{"formula": "Li₂Ba₂BiSb", "sg": "Imma, no. 74", "case": "+1% biaxial strain in the (001) plane", "xc": "r²SCAN", "calculated E_gap [eV]": 0.60}
{"formula": "Ba₂PdAg₃Ga₄", "sg": "P-4m2, no. 115", "xc": "r²SCAN", "formation energy from the elements [eV/atom]": -0.39}
{"formula": "RuGe", "sg": "P6₃/mmc, no. 194", "case": "started as NiAs type", "xc": "MS2", "atomic volume [Å³ per atom]": 15.1}
{"formula": "LaBiO₄", "sg": "C2/c, no. 15", "xc": "optB88-vdW", "calculated E_gap [eV]": 1.12}
{"formula": "WCl3Br", "sg": "C2/m", "case": "at 1.5 GPa", "xc": "r2SCAN+D3(BJ)", "a-axis lattice constant [Å]": 11.69, "b-axis lattice constant [Å]": 6.559, "lattice parameter c [Å]": 7.897, "volumetric mass density [g/cm3]": 5.365, "average nearest-neighbor distance [Å]": 2.374, "smallest first-neighbour distance of bromine [Å]": 2.639}
{"formula": "ordered Hf₀.₅Ti₀.₅GeO₄", "sg": "Imm2, no. 44", "case": "-0.75% biaxial strain in the (001) plane", "xc": "HSE06", "calculated E_gap [eV]": 3.47}
{"formula": "Zr5S4", "sg": "I4/m", "case": "at 20 GPa", "xc": "PET-OMat-S (machine-learned potential)", "atomic volume [Å³ per atom]": 17.4}
{"formula": "C₅H₅FBrN", "sg": "P2₁/m, no. 11", "case": "at 1.5 GPa", "xc": "r2SCAN+D3(BJ)", "electron effective mass [m_0]": 1.85}
{"formula": "LaAgSeSO₈", "sg": "P3m1, no. 156", "case": "+2.4% biaxial strain in the (0001) plane", "xc": "PBEsol", "atomic volume [Å³ per atom]": 15.9}
{"formula": "LiYBr4", "sg": "P2/m", "case": "+2% uniaxial strain along [010]", "xc": "HSE06+D3", "first-shell Y bond distance (max.) [Å]": 2.832, "mean transverse normal strain [%]": -0.577}
{"formula": "TiMnO₃-II", "case": "-0.8% biaxial strain in the (0001) plane", "xc": "r²SCAN", "calculated Eg^dir [eV]": 1.598}
{"formula": "ScTi3Bi2P2", "sg": "P-3m1", "case": "P3m1 order with 2% unlike pairs", "xc": "r2SCAN+SOC", "calculated E_gap [eV]": 0.00}